[DFT-PBEsol] Hg2Cd2O3Te in P4/mmm: density = 9.211 g/cm³, mean distance to the nearest neighbour = 2.261 Å, lattice constant a = 3.833 Å, mean distance from the Te site to its 6 nearest neighbours = 2.752 Å
[LDA+U] VOF3 (vanadium oxytrifluoride) in P-42_1m (remark: doubtful: it includes the strain energy of another functional's geometry): energy relative to the Pnc2 structure = -86.86 meV/atom
[revPBE] AgSb2Au in Cmmm: density of states within about 0.2 eV of the Fermi level = 0.387 states/eV per atom, mean Fermi velocity = 12.42 10⁵ m/s
[DFT-r2SCAN] Li2MnP2O7 in C2/c: largest spin moment on one atom = 4.550 μB